First-principles data

Task: estimate the HSE result for Li_i in alpha-quartz silicon dioxide (P3_221, No. 154) (overall spin moment 1 μB when the defect charge is 0, 0 μB when it is -1) (remark: one charge is never the lowest (negative U); one vibration describes it poorly; such values missed their lab check).
Answer: Huang–Rhys S of the final charge state 0 after a vertical transition at the geometry of charge state -1 34, effective phonon energy ħΩ in charge state 0, along the 0/-1 configuration coordinate 60 meV, Huang–Rhys S of the final charge state -1 after a vertical transition at the geometry of charge state 0 57, effective phonon energy ħΩ in charge state -1, along the 0/-1 configuration coordinate 39 meV and FWHM at 0 K of the luminescence from hole capture by a centre of charge -1 0.58 eV

Q: What does DD-r2SCAN give for Te_O in monoclinic hafnia (O site type: 4 × Hf at mean 2.20 Å, spin polarization 0 μB at q = +6 and 1 μB at q = +5) (remark: it has rearranged away from the named sites; one charge is never the lowest (negative U); an unsure charge correction; one vibration describes it poorly; such values missed their lab check)?
A: The Huang–Rhys S of the final charge state +6 after a vertical transition at the geometry of charge state +5 is 34, the effective phonon energy ħΩ in charge state +6, along the +6/+5 configuration coordinate is 49 meV, the Huang–Rhys S of the final charge state +5 after a vertical transition at the geometry of charge state +6 is 69, the effective phonon energy ħΩ in charge state +5, along the +6/+5 configuration coordinate is 33 meV and the luminescence band width at 0 K for capture of an electron by the defect with charge +6 is 0.44 eV.